We ran PBEsol on AuSbAs (P213, no. 198) (external pressure of 1 GPa) and found that its D(E) averaged from about 0.4 eV below to about 0.4 eV above E_F is 0.390 states/eV per atom.
We ran r2SCAN on Ca4Zn2As2BiSb (Cm) and found that its avg. NN distance at the Zn site (4 neighbors) is 2.708 Å.
When AlBPSb (Pm) (-2% biaxial strain in the (001) plane) is calculated with r2SCAN, the average volume per atom is 19 Å³ per atom.
We ran PBEsol on Co2PtNiN (P4/mmm, no. 123) (external pressure of 10 GPa) and found that its D(E) averaged from about 0.2 eV below to about 0.2 eV above E_F is 1.161 states/eV per atom, its spin polarization near E_F is -49.25 %, its G_Hill is 120.2 GPa, its VRH Young's modulus is 318.7 GPa, its elastic constant C11 is 510.7 GPa and its elastic constant C12 is 202.1 GPa.
When RbCo3O6 (C2/m, no. 12) ((010)-plane biaxial strain: +2%, cell clamped out of plane) is calculated with HSE06, the magnetic moment is 0.2 μB per atom.
When ordered Mg0.5Zn0.5La2Ag (R-3m, no. 166) (under uniaxial strain of +0.5% in the [0001] direction) is calculated with PET-OMat-S (machine-learned potential), the elastic strain energy is 0.144 meV/atom and the stress along the uniaxial loading direction (positive for tension) is 0.317 GPa.
When pyrochlore Sc2Si2O7 (Fd-3m, no. 227) (under +2.25% shear between [001] and [110]) is calculated with rigid-ion Morse (force field), the elastic strain energy is 0.286 meV/atom and the shear stress component is 0.474 GPa.
We ran DD-r2SCANH on LaGaN2 (P3121, no. 152) (under uniaxial strain of -2.4% in the [0001] direction) and found that its calculated minimum direct energy gap is 4.246 eV.
When C4H6Cl10Ge4 (P-1, no. 2) (under uniaxial strain of +1% in the [010] direction, other dimensions fixed) is calculated with HSE06+D3, the mean nearest-neighbor separation is 1.669 Å, the shortest bond length from C to its first coordination sphere is 1.093 Å and the longest C–X distance (X = first-shell neighbor) is 1.097 Å.
When RuSe4 (C2/m, no. 12) is calculated with rev-vdW-DF2, the average volume per atom is 21 Å³ per atom.
We ran HSE06 on CaH2F4 (Fddd, no. 70) and found that its average volume per atom is 11 Å³ per atom.
We ran SevenNet-0+D3(BJ) (machine-learned potential) on ordered Hf0.25Zr0.75Se3 (Cm, no. 8) (under uniaxial strain of -3% in the [010] direction) and found that its elastic strain energy is 3.814 meV/atom and its stress along the uniaxial loading direction (positive for tension) is -1.785 GPa.
When In4Al3Sb7 (R3m, no. 160) (R3m atomic arrangement with 29% mixed pairs) is calculated with HSE06, the formation energy per atom is -0.2 eV/atom.
We ran PBEsol on CaZnBiSb (I4/mmm, no. 139) (biaxial ε_∥ = -1%, (100) plane) and found that its average volume per atom is 25 Å³ per atom.
When CuH4WNTe4 (I-4, no. 82) is calculated with HSE06+D3, the calculated VBM–CBM gap is 1.2 eV.
When IrPt4Ag3 (P3m1, no. 156) is calculated with r2SCAN, the D(E) averaged from about 0.2 eV below to about 0.2 eV above E_F is 0.974 states/eV per atom, the spin polarization near E_F is -0.62 % and the highest spin moment of any atom is 0.618 Bohr magnetons.
We ran LDA on Ta2GaCl6 (C2/m, no. 12) (biaxial ε_∥ = -1.5%, (001) plane) and found that its D(E) averaged from about 0.2 eV below to about 0.2 eV above E_F is 0.181 states/eV per atom.
We ran PBEsol on Mo2P (I4/mcm) (on the lattice of Mo2B) and found that its D(E) averaged from about 0.2 eV below to about 0.2 eV above E_F is 0.588 states/eV per atom.
When MgMnTeO6 (P312, no. 149) (external pressure of 6 GPa) is calculated with r2SCAN (remark: not the ground state), the harmonic average of the effective mass of holes over crystal directions is 2.662 m_e and the highest spin moment of any atom is 2.770 Bohr magnetons.
When LaAu6Si2 (P4/mmm) is calculated with SevenNet-l3i5 (machine-learned potential), the formation energy per atom is -0.4 eV/atom.
When Au2CuSn (Fm-3m) (at 4 GPa) is calculated with rev-vdW-DF2, the D(E) averaged from about 0.2 eV below to about 0.2 eV above E_F is 0.271 states/eV per atom and the mean magnitude of the group velocity on the Fermi surface is 8.919 10⁵ m/s.
When CrGe2F6 (P-1, no. 2) is calculated with evGW0@r2SCAN, the calculated VBM–CBM gap is 4.4 eV.
We ran PBEsol on Bi2TaSbO8 (P2/c, no. 13) and found that its average volume per atom is 16 Å³ per atom.
When ordered AuTe0.25Se0.25S1.5 (P1, no. 1) is calculated with LAK, the CBM effective mass is 0.96 m_e.
When TiVSn2S8 (P-3m1, no. 164) is calculated with MS0, the magnetic moment is 0.1 μB per atom.
When ScIrCoGe (F-43m, no. 216) (using the ScIrCoSn cell parameters) is calculated with PBEsol+DMFT, the largest local d moment surviving at long times in the paramagnet is 1.045 Bohr magnetons, the largest instantaneous d-electron local moment is 1.627 Bohr magnetons and the effective mass enhancement is 3.517.
We ran WC on Ca4AsS2Cl (I4/mmm, no. 139) (remark: doubtful) and found that its CBM effective mass is 0.39 m_e.
When CrRu5 (Cmmm) is calculated with MACE-MPA-0 (machine-learned potential), the formation energy per atom is 0.1 eV/atom.
When Ca2In (P-62m, no. 189) is calculated with HSE12, the compression modulus is 29 GPa.
When CsPbBr3 (I4/mcm, no. 140) is calculated with HSE06@PBE, the calculated minimum direct energy gap is 2.258 eV.
We ran MACE-MPA-0 (machine-learned potential) on ordered In0.2Ga0.8P0.6Sb0.4 (Imm2, no. 44) and found that its compression modulus is 61 GPa.
When ordered Ga0.375Al0.625P0.125As0.875 (Pm, no. 6) (under uniaxial strain of +0.8% in the [001] direction) is calculated with HSEsol, the calculated VBM–CBM gap is 1.8 eV.